Computed values

optB88-vdW predicts that W2Mo2SeTe7 (Pm) has an electronic density of states near the Fermi level (within about 0.4 eV) of 0.326 states/eV per atom.
PBE predicts that Ti6AlSiC4 (P-6m2) (+1% uniaxial strain along [1-100]) has an electronic density of states near the Fermi level (within about 0.4 eV) of 0.324 states/eV per atom, a strain-induced change in total energy of 1.167 meV/atom and a uniaxial stress (tension positive) of 3.156 GPa.
RPBE predicts that Mn3FeNi12 (P4/mmm) has an electronic density of states near the Fermi level (within about 0.4 eV) of 0.866 states/eV per atom, a spin polarization P close to the Fermi level of -1.40 % and a largest local spin magnetic moment μ_spin of 3.174 μB.
LDA gives Ta5MoC3N3 (P3m1) (+1% uniaxial deformation along [11-20]) an electronic density of states near the Fermi level (within about 0.4 eV) of 0.353 states/eV per atom, a strain-induced change in total energy of 1.903 meV/atom and a uniaxial stress (tension positive) of 5.525 GPa.
PBEsol gives Mo3CrN4 (C2/m) (+1.5% uniaxial deformation along [0001]) an electronic density of states near the Fermi level (within about 0.4 eV) of 0.550 states/eV per atom, a largest local spin magnetic moment μ_spin of 0.941 μB, a strain-induced change in total energy of 4.139 meV/atom and a uniaxial stress (tension positive) of 9.690 GPa.
PW91 gives W2RuFe3 (Ama2) ((010)-plane biaxial strain: +1%) (remark: doubtful) an electronic density of states near the Fermi level (within about 0.4 eV) of 1.141 states/eV per atom, a spin polarization P close to the Fermi level of 6.48 % and a largest local spin magnetic moment μ_spin of 1.305 μB.
PBEsol gives B4Ge (R-3m) an electronic density of states near the Fermi level (within about 0.4 eV) of 0.088 states/eV per atom.
r²SCAN+SOC predicts that TiTaAl2 (C2/m) has an electronic density of states near the Fermi level (within about 0.4 eV) of 0.571 states/eV per atom.
PBEsol predicts that LiMg14Hf (Amm2) has an electronic density of states near the Fermi level (within about 0.4 eV) of 0.494 states/eV per atom.
LDA gives Pd8Ge3Si (Pmm2) (at 16 GPa) an electronic density of states near the Fermi level (within about 0.4 eV) of 0.398 states/eV per atom.
PBE predicts that Ni (Fm-3m) (no spin) (remark: doubtful) has an electronic density of states near the Fermi level (within about 0.4 eV) of 2.115 states/eV per atom.
r²SCAN predicts that Cu3S2Se (P3m1) has an electronic density of states near the Fermi level (within about 0.4 eV) of 0.749 states/eV per atom.
r²SCAN gives RuCuAl4 (P2_1/m) (+1.5% uniaxial deformation along [001]) an electronic density of states near the Fermi level (within about 0.4 eV) of 0.387 states/eV per atom.
r²SCAN+rVV10 predicts that MgHf2Zr (Pmm2) has an electronic density of states near the Fermi level (within about 0.4 eV) of 0.938 states/eV per atom.
r²SCAN gives RhCo3Ni4Al8 (P4/mmm) (+1.5% shear strain between [110] and [001]) an electronic density of states near the Fermi level (within about 0.4 eV) of 0.498 states/eV per atom, a strain-induced change in total energy of 1.164 meV/atom and a shear stress component of 2.120 GPa.
RPBE gives WVO4 (P2/m) (+1.5% uniaxial strain along [001]) an electronic density of states near the Fermi level (within about 0.4 eV) of 0.445 states/eV per atom and a largest local spin magnetic moment μ_spin of 1.663 μB.
r²SCAN predicts that TiNb2TaO8 (Pm) has an electronic density of states near the Fermi level (within about 0.4 eV) of 0.483 states/eV per atom.
LDA gives CdMgV4O8 (F-43m) an electronic density of states near the Fermi level (within about 0.4 eV) of 0.519 states/eV per atom, a spin polarization P close to the Fermi level of 9.53 % and a largest local spin magnetic moment μ_spin of 0.467 μB.
PBE predicts that NaTe2O6 (Fd-3m) has an electronic density of states near the Fermi level (within about 0.4 eV) of 0.079 states/eV per atom.
PBE gives Ti3Hf2Nb3Si8 (Pmm2) an electronic density of states near the Fermi level (within about 0.4 eV) of 0.571 states/eV per atom.
r²SCAN+rVV10 gives Sr3P2As4Cl4 (P3m1) (remark: doubtful) an electronic density of states near the Fermi level (within about 0.4 eV) of 0.416 states/eV per atom.
PBEsol gives Fe9CoPd2 (P4/mmm) ((001)-plane biaxial strain: -0.75%) an electronic density of states near the Fermi level (within about 0.4 eV) of 0.874 states/eV per atom, a spin polarization P close to the Fermi level of -40.86 %, a largest local spin magnetic moment μ_spin of 2.803 μB, a strain-induced change in total energy of 0.615 meV/atom and an average in-plane normal stress (+ tensile, − compressive) of -0.979 GPa.
PBE predicts that VW3S8 (Pmm2) (at 8 GPa) has an electronic density of states near the Fermi level (within about 0.4 eV) of 0.224 states/eV per atom.
r²SCAN predicts that SrHfMn2Ga10 (Pmmm) has an electronic density of states near the Fermi level (within about 0.4 eV) of 0.551 states/eV per atom.